Calculated properties

Calculations on interstitial S at the 90° Shockley partial in Si in Fd-3m (Burgers vector 1/6⟨112⟩, line along ⟨110⟩, glide plane (111), core structure: glide set, with the single-period reconstruction, one defect per 15.4 Å of line) with r²SCAN (remark: this method missed its lab check) yield a binding energy to the dislocation (positive if they attract, charge 0) of 1.67 eV.